Calculated properties

- FeNiZn2 (P4/mmm, #123): r2SCAN cell volume per atom 12.1 A^3/atom